First-principles data

[r²SCAN+rVV10] ordered Mo0.5W0.5Se3 in P4cc, no. 103: calculated band gap = 0.4 eV
[vdW-DF] lithium orthogermanate in Cmcm, no. 63: calculated band gap = 3.8 eV